M-phase (P21/c) ZrO$_2$ ($\bar{1}$11) film with 6 layers of metal ions and vacuum on both sides, with 2 H2O taken up on each face, doped with 1 Si for Zr per 44 Å² cell, dopants in the second cation layer by PBEsol on r2SCAN+rVV10 geometries (remark: not checked against measurements) -> Si solution energy E$_{sol}$ (α-cristobalite as source, monoclinic ZrO$_2$ as by-product) 1.497 eV per Si
(100)-oriented freestanding β-Ga$_2$O$_3$ (C2/m) film 6 cation layers thick, indexed on a 12.2 × 3.0 × 5.8 Å cell, 2×1 cell, bare, doped with 1 Si for Ga and 1 N for O per 35 Å² cell, dopants in the middle layers by LDA on r2SCAN+rVV10 geometries (remark: not checked against measurements) -> solution energy (taking up α-cristobalite and NH3 and giving off β-Ga2O3 and H2O) 2.039 eV per Si, magnitude of the doping-induced change in the vacuum-level step 0.65 eV